Within r²SCAN, Al2Ni3B2 in No. 65 is found to have a R(450 nm) of 44 %, a R(550 nm) of 43 %, a R(633 nm) of 40 % and a R(650 nm) of 41 %.